LiNbS3 (R3c) was studied in optB86b-vdW, where its hole conductivity effective mass (directional harmonic mean) equals 0.810 m₀.

SnTiPb2O6 (Pmm2) (under biaxial strain of +1% in the (100) plane) was studied in GGA-PBEsol (remark: doubtful), where its hole conductivity effective mass (directional harmonic mean) equals 0.594 m₀.